Calculated properties

Calculations on a Ga atom (bonded to 4 O at 1.81 to 1.91 Å; 3.8 Å from the defect's centre; 2.8 Å into the amorphous InGaZnO4 from the interface) at interstitial O (charge +2; 6.2 Å into the amorphous InGaZnO4 from the interface) in a stack of a-SiO2 on a-InGaZnO4 with HSE06 ΔSCF (remark: atoms' shifts narrowly missed their lab check; one small model of the interface; includes a wider rearrangement of the stack; an unsure alignment; atoms move off their sites) yield a core-level shift (CLS) of Ga 2p from its mean binding energy inside the pristine (defect-free) amorphous InGaZnO4 of 0.27 eV.